Calculated properties

Compound & Symmetry & System & Method & Result \\
\hline
FeNbTe3 & P21/m & at 300 K & r²SCAN+rVV10 & force from third-order IFCs as % of that from second-order IFCs at classical thermal displacements 19; four-phonon scattering as a percentage of all scattering of heat-carrying phonons 4; percentage of κ_lat carried by phonon coherences 2 \\
Ho2SiO4Se & Pbcm & at 600 K & r2SCAN & force from third-order IFCs as % of that from second-order IFCs at classical thermal displacements 20; four-phonon scattering as a percentage of all scattering of heat-carrying phonons 8; percentage of κ_lat carried by phonon coherences 24 \\
AlB2-type TiB2 & P6/mmm & at 600 K & r2SCAN & force from third-order IFCs as % of that from second-order IFCs at classical thermal displacements 16; four-phonon scattering as a percentage of all scattering of heat-carrying phonons 3; percentage of κ_lat carried by phonon coherences 0.00 \\
GaSiS3 & P-31m & at 300 K & r²SCAN+rVV10 & force from third-order IFCs as % of that from second-order IFCs at classical thermal displacements 15; four-phonon scattering as a percentage of all scattering of heat-carrying phonons 7; percentage of κ_lat carried by phonon coherences 7 \\
α-quartz SiO2 & P3221 & at 600 K & r2SCAN & force from third-order IFCs as % of that from second-order IFCs at classical thermal displacements 17; four-phonon scattering as a percentage of all scattering of heat-carrying phonons 36; percentage of κ_lat carried by phonon coherences 24 \\
ordered SrTe0.75Se0.25 & P2/c & at 600 K & r²SCAN+rVV10 & force from third-order IFCs as % of that from second-order IFCs at classical thermal displacements 27; four-phonon scattering as a percentage of all scattering of heat-carrying phonons 17 \\
SrGa4O7 & C2/c & at 600 K & r2SCAN & force from third-order IFCs as % of that from second-order IFCs at classical thermal displacements 23; four-phonon scattering as a percentage of all scattering of heat-carrying phonons 21; percentage of κ_lat carried by phonon coherences 23 \\
Y4Te2SeS4 & C2/m & at 300 K & r²SCAN+rVV10 & force from third-order IFCs as % of that from second-order IFCs at classical thermal displacements 18; four-phonon scattering as a percentage of all scattering of heat-carrying phonons 12; percentage of κ_lat carried by phonon coherences 6 \\
Sr6Co5O15 & C2 & at 600 K & r²SCAN+U & force from third-order IFCs as % of that from second-order IFCs at classical thermal displacements 22; four-phonon scattering as a percentage of all scattering of heat-carrying phonons 20; percentage of κ_lat carried by phonon coherences 46 \\
NiIn2SnO6 & R3 & at 600 K & r²SCAN+U & force from third-order IFCs as % of that from second-order IFCs at classical thermal displacements 21; four-phonon scattering as a percentage of all scattering of heat-carrying phonons 8; percentage of κ_lat carried by phonon coherences 9 \\
AgMgZnF6 & C2/c & at 300 K & r2SCAN & force from third-order IFCs as % of that from second-order IFCs at classical thermal displacements 23; four-phonon scattering as a percentage of all scattering of heat-carrying phonons 8; percentage of κ_lat carried by phonon coherences 15 \\
AuCr2Se4 & Fd-3m & at 300 K & r2SCAN & force from third-order IFCs as % of that from second-order IFCs at classical thermal displacements 20; four-phonon scattering as a percentage of all scattering of heat-carrying phonons 11; percentage of κ_lat carried by phonon coherences 5 \\
MgHgSe2 & Pmn21 & at 300 K & r²SCAN+rVV10 & force from third-order IFCs as % of that from second-order IFCs at classical thermal displacements 26; four-phonon scattering as a percentage of all scattering of heat-carrying phonons 35; percentage of κ_lat carried by phonon coherences 9 \\
CaLaAlO4 & I4mm & at 600 K & r2SCAN & force from third-order IFCs as % of that from second-order IFCs at classical thermal displacements 15; four-phonon scattering as a percentage of all scattering of heat-carrying phonons 19; percentage of κ_lat carried by phonon coherences 21 \\
Al2Se3 & P3m1 & at 600 K & r²SCAN+rVV10 & force from third-order IFCs as % of that from second-order IFCs at classical thermal displacements 24; four-phonon scattering as a percentage of all scattering of heat-carrying phonons 12; percentage of κ_lat carried by phonon coherences 5 \\
rhombohedral NdOF & R-3m & at 300 K & r2SCAN & force from third-order IFCs as % of that from second-order IFCs at classical thermal displacements 16; four-phonon scattering as a percentage of all scattering of heat-carrying phonons 4; percentage of κ_lat carried by phonon coherences 3 \\